First-principles data

| Formula | System | Functional | Remark | Result |
|---|---|---|---|---|
| a-GaZnO (Ga:Zn = 1:2) | O atom (bonded to 2 Ga and 1 Zn; 2.88 Å from the defect) at an O vacancy (charge 0; the missing O was bonded to 3 Ga and 1 Zn; nearest metals Ga at 1.6 Å, Ga at 1.7 Å, Ga at 2.1 Å, Zn at 2.4 Å and Ga at 3.1 Å) | HSE06 on r²SCAN geometries | such values missed their lab check; a learned potential made the glass | ¹⁷O quadrupolar coupling constant C_Q 5.76 MHz |
| amorphous In-Zn oxide (In:Zn = 2:1) | O atom (bonded to 3 In and 1 Zn; 2.79 Å from the defect) at an O vacancy (charge +2; the missing O was bonded to 2 In and 2 Zn; nearest metals Zn at 2.0 Å, In at 2.2 Å, Zn at 2.3 Å, In at 2.4 Å and In at 3.6 Å) | LAK on r²SCAN geometries | such values missed their lab check; a learned potential made the glass; includes a lasting rearrangement of the glass | ¹⁷O quadrupolar coupling constant C_Q 1.31 MHz |
| amorphous Ga2O3 (a-Ga2O3) | O atom (bonded to 3 Ga; 3.66 Å from the defect) at an O vacancy holding one H (charge +1; as H on metal; the missing O was bonded to 3 Ga; nearest metals Ga at 1.9 Å, Ga at 2.2 Å, Ga at 2.2 Å, Ga at 3.2 Å and Ga at 3.4 Å) | LAK on r²SCAN geometries | such values missed their lab check; a learned potential made the glass | ¹⁷O quadrupolar coupling constant C_Q 5.61 MHz |
| a-GaZnO (Ga:Zn = 5:1) | O atom (bonded to 3 Ga; 3.49 Å from the defect) at an O vacancy with two H 2.7 and 4.2 Å away (charge +2; as one H on metal and a hydroxyl; the missing O was bonded to 3 Ga; the metals nearest to the vacant site are Ga at 2.0 Å, Ga at 2.1 Å, Ga at 2.4 Å, Ga at 2.8 Å and Ga at 3.4 Å) | HSE06 on r²SCAN geometries | such values missed their lab check; a learned potential made the glass | ¹⁷O quadrupolar coupling constant C_Q 5.65 MHz |
| amorphous mixed oxide of indium, gallium and zinc in the atomic proportions 2:3:1 | O atom (bonded to 1 In and 3 Ga; 3.82 Å from the defect) at an O vacancy (charge +2; the missing O was bonded to 1 In and 2 Ga; nearest metals Ga at 2.2 Å, In at 2.2 Å, Ga at 2.8 Å, Zn at 3.0 Å and In at 3.1 Å) | HSE06 on r²SCAN geometries | such values missed their lab check; a learned potential made the glass | ¹⁷O quadrupolar coupling constant C_Q -2.50 MHz |
| a-InGaO (In:Ga = 1:2) | O atom (bonded to 2 In and 1 Ga; 2.76 Å from the defect) at an O vacancy (charge 0; the missing O was bonded to 1 In and 2 Ga; nearest metals Ga at 1.7 Å, In at 1.8 Å, Ga at 2.4 Å, Ga at 3.4 Å and Ga at 3.4 Å) | HSE06 on r²SCAN geometries | such values missed their lab check; a learned potential made the glass; it may ionize in a larger cell | ¹⁷O quadrupolar coupling constant C_Q 4.76 MHz |
| a-GaZnO (Ga:Zn = 2:1) | O atom (bonded to 2 Ga and 1 Zn; 2.77 Å from the defect) at an O vacancy holding one H (charge +1; as H on metal; the missing O was bonded to 2 Ga and 1 Zn; nearest metals Zn at 1.7 Å, Ga at 1.8 Å, Ga at 3.1 Å, Ga at 3.3 Å and Ga at 3.3 Å) | r2SCAN | such values missed their lab check; a learned potential made the glass | ¹⁷O quadrupolar coupling constant C_Q 5.84 MHz; EFG asymmetry parameter η 0.20 |
| amorphous mixed oxide of indium, gallium and zinc in the atomic proportions 2:2:1 | O atom (bonded to 4 In; to 3 In without the defect; 3.24 Å from the defect) at interstitial H (charge +1; as a hydroxyl; nearest metals In at 2.7 Å, Zn at 2.9 Å, In at 3.0 Å, Zn at 3.0 Å and In at 3.0 Å) | r2SCAN | such values missed their lab check; a learned potential made the glass; includes a lasting rearrangement of the glass | ¹⁷O quadrupolar coupling constant C_Q 2.49 MHz; EFG asymmetry parameter η 0.36 |
| amorphous mixed oxide of indium, gallium and zinc in the atomic proportions 1:4:1 | O atom (bonded to 3 Ga and 1 Zn at 1.84 to 2.23 Å), defect-free, quenched sample 8 | HSE06 on r²SCAN geometries | such values missed their lab check; a learned potential made the glass | ¹⁷O quadrupolar coupling constant C_Q 3.43 MHz |
| a-InGaO (In:Ga = 1:5) | O atom (bonded to 1 In and 2 Ga at 1.83 to 2.10 Å), defect-free, quenched sample 3 | r2SCAN | such values missed their lab check; a learned potential made the glass | ¹⁷O quadrupolar coupling constant C_Q 5.55 MHz; EFG asymmetry parameter η 0.24 |
| a-GaZnO (Ga:Zn = 1:5) | O atom (bonded to 1 Ga and 2 Zn; 1.89 Å from the defect) at interstitial H (charge +1; as a hydroxyl; nearest metals Zn at 2.4 Å, Zn at 2.6 Å, Zn at 3.1 Å, Ga at 3.1 Å and Zn at 3.1 Å) | LAK on r²SCAN geometries | such values missed their lab check; a learned potential made the glass | ¹⁷O quadrupolar coupling constant C_Q 3.14 MHz |
| amorphous mixed oxide of indium, gallium and zinc in the atomic proportions 3:1:1 | O atom (bonded to 3 In and 1 Zn at 2.03 to 2.26 Å), defect-free, quenched sample 6 | HSE06 on r²SCAN geometries | such values missed their lab check; a learned potential made the glass | ¹⁷O quadrupolar coupling constant C_Q 2.64 MHz |
| a-InGaO (In:Ga = 1:1) | O atom (bonded to 1 In and 2 Ga; 3.51 Å from the defect) at an O vacancy holding one H (charge +1; as H on metal; the missing O was bonded to 3 In and 1 Ga; nearest metals In at 2.5 Å, In at 2.5 Å, In at 2.7 Å, Ga at 2.7 Å and In at 3.0 Å) | r2SCAN | such values missed their lab check; a learned potential made the glass; includes a lasting rearrangement of the glass | ¹⁷O quadrupolar coupling constant C_Q 5.70 MHz; EFG asymmetry parameter η 0.32 |
| amorphous mixed oxide of indium, gallium and zinc in the atomic proportions 1:1:2 | O atom (bonded to 1 Ga and 2 Zn; 3.16 Å from the defect) at an O vacancy holding one H (charge +1; as H on metal; the missing O was bonded to 1 Ga and 3 Zn; nearest metals Zn at 1.8 Å, Zn at 1.8 Å, Zn at 2.2 Å, Ga at 2.7 Å and Zn at 3.3 Å) | r2SCAN | such values missed their lab check; a learned potential made the glass | ¹⁷O quadrupolar coupling constant C_Q 5.39 MHz; EFG asymmetry parameter η 0.13 |
| amorphous mixed oxide of indium, gallium and zinc in the atomic proportions 2:1:3 | O atom (bonded to 1 In and 3 Zn at 1.97 to 2.21 Å), defect-free, quenched sample 3 | r2SCAN | such values missed their lab check; a learned potential made the glass | ¹⁷O quadrupolar coupling constant C_Q -3.52 MHz; EFG asymmetry parameter η 0.46 |
| a-InGaO (In:Ga = 2:1) | O atom (bonded to 1 In and 2 Ga at 1.83 to 2.15 Å), defect-free, quenched sample 5 | r2SCAN | such values missed their lab check; a learned potential made the glass; the sign means little, as η is near 1 | ¹⁷O quadrupolar coupling constant C_Q -4.17 MHz; EFG asymmetry parameter η 0.91 |